First-principles data

At the r²SCAN shifted to the HSE06 gap level, Cu2LiNaO4 in Cm shows a calculated excess of the optical onset over the energy gap of 0.35 eV, a direct absorption onset at α = 10 μm⁻¹ of 3.30 eV, an absorption coefficient at 589 nm from direct transitions of 0.00 per μm and a η_max of an ideal 0.5 μm thick solar cell (direct transitions only) of 8.7 %.
At the r²SCAN+rVV10 level, AsBiSb2Y4 in P2/m shows an interband contribution to ε_2 at 3 eV of 12 and an interband contribution to ε_2 at 5 eV of 11.